With r2SCAN+rVV10 with HSE06 band edges, we obtain for tellurium on the iodine site in hafnium(IV) iodide (HfI$_4$) (C2/c, monoclinic) (8f site, fractional coordinates 0.17, 0.12, 0.37) an emission width at 300 K (electron capture at charge 0) of 0.40 eV.
Calculations on the (100) surface of Ag2TeO3 (P21/c) (ending in Ag2O over TeO, from the bulk band edges) with HSE yield an electron affinity of 2.77 eV.